DFT results

Compound & System & Theory & Remark & Recoil energy threshold [eV] & Threshold recoil energy normalized to the frozen-atom removal energy \\
\hline
F-modified TiN(100) (N → 3 F, 5.6 per nm²), initially bare & recoil ejection of F from the surface, outward normal impulse on the fluorine atom, bound to the surface via 3 titanium neighbors and recessed 2.81 Å from the highest atom, 0.71 nm² simulation cell at 0 K & r²SCAN molecular dynamics & not checked against measurements & 10.6 & 1.58 \\
bare p(2×2) buckled-dimer (100) surface of germanium modified by adding 3.1 fluorine atoms per square nanometer & recoil ejection of F from the surface, F recoil perpendicular to and away from the surface, outermost site, 1 F–Ge surface bond, cell area 1.28 nm², 0 K & r²SCAN molecular dynamics & this method missed its lab check on differences between elements' cohesive energies & 5.07 & 1.07 \\
Mo(110), with half a layer of O in threefold hollows (2×1), then modified (added F: 7.2 per nm²) & recoil ejection of F from the surface, outward normal impulse on the fluorine atom, bound to the surface via 3 molybdenum neighbors and recessed 0.02 Å from the highest atom, 1.12 nm² simulation cell at 0 K & r²SCAN molecular dynamics & this method missed its lab check on differences between elements' cohesive energies & 5.11 & 1.05 \\